When *Mo(NH₂)Br₂ → *MoBr₂ + *NH₂ on β-Mo₂N(001) (Mo/N-terminated) is calculated with rev-vdW-DF2, the breaking Mo-N bond distance at the TS is 3.21 Å, the rigid-slab imaginary frequency at the first-order saddle point, given as a positive number is 133 cm⁻¹, the net QTAIM charge on the adsorbate in the transition state is -0.95 e and the zero-point vibrational energy correction to the forward reaction barrier is -0.05 eV. We ran rev-vdW-DF2 on the reaction Mo((CH3)3CN)2(N(CH3)2)2* → Mo((CH3)3CN)(N(CH3)2)2* + (CH3)3CN* on Mo(110) precovered with 4.6 O per nm² (1.75 nm² cell) and found that its breaking Mo-N bond distance at the TS is 3.55 Å, its rigid-slab imaginary frequency at the first-order saddle point, given as a positive number is 65 cm⁻¹, its net QTAIM charge on the adsorbate in the transition state is -1.36 e and its zero-point vibrational energy correction to the forward reaction barrier is 0.00 eV. We ran rev-vdW-DF2 on the reaction Mo((CH3)3CN)* → Mo* + (CH3)3CN* on Si-terminated tetragonal MoSi2(112) (remark: a much lower path may exist) and found that its breaking Mo-N bond distance at the TS is 2.98 Å, its rigid-slab imaginary frequency at the first-order saddle point, given as a positive number is 136 cm⁻¹, its net QTAIM charge on the adsorbate in the transition state is -0.97 e and its zero-point vibrational energy correction to the forward reaction barrier is -0.05 eV.